DFT results

Q: What does r2SCAN meta-GGA give for RhNi3Zr4 [Pmm2, orthorhombic]?
A: The ratio of absorption cross-section to particle volume for a small sphere suspended in water at wavelengths of 400 to 700 nm is 13 μm²/μm³ and the ratio of absorption cross-section to particle volume for a small sphere suspended in water at wavelengths of 700 to 1350 nm is 4.8 μm²/μm³.

Q: What does HSE06 hybrid DFT give for TiCr4Te8 [P-3m1, trigonal]?
A: The calculated E_g is 0.00 eV.

Task: estimate the r2SCAN meta-GGA result for CaTiN2 [Pmmn].
Answer: average Bader charge of Ca 1.50 e, average Bader charge of Ti 1.98 e and average Bader charge of N -1.74 e

Task: estimate the r²SCAN+U+rVV10 result for VCl3·6H2O [P21/c, monoclinic].
Answer: Curie point T_c 0.31 K, magnetic transition temperature (MFA) 0.47 K, Curie-Weiss temperature θ_CW 0.47 K, spin wave (SW) bandwidth W_SW 0.24 meV, stiffness constant D in the magnon dispersion E = Dq² 0.42 meV Å² and exchange constant A 0.00 pJ/m

Task: estimate the r2SCAN meta-GGA result for HfCrCuS4 [Cm, monoclinic].
Answer: maximum spin moment within an atomic sphere 2.73 Bohr magnetons

Q: What does r2SCAN meta-GGA give for GaV2N [R-3m, rhombohedral]?
A: The ΔH_f is -0.82 eV atom⁻¹.

Task: estimate the r²SCAN+rVV10 shifted to the HSE06 gap result for C22H24La2O16 [P-1, triclinic].
Answer: long-wavelength limit of the optical refractive index n_∞ 1.69, electronic contribution to the dielectric constant 2.84, refractive index at 589 nm 1.72, long-wavelength Δn 0.207, birefringence at a wavelength of 589 nm 0.235 and Abbe no. 27

Q: What does r2SCAN meta-GGA give for Tl3Rh2Ca2 [C2/m, monoclinic]?
A: The average Bader charge of Ca is 1.37 e, the average Bader charge of Rh is -0.95 e and the average Bader charge of Tl is -0.28 e.